Simulation summary

Ga6Ag2Pt7PdLa4 (I-42m) was studied in HSE06 hybrid DFT (remark: doubtful: it includes the strain energy of another functional's geometry), where its formation energy referenced to the P-4m2 phases of La2Pd4AgGa3 and La2Pt4AgGa3 equals -3.045 meV/atom.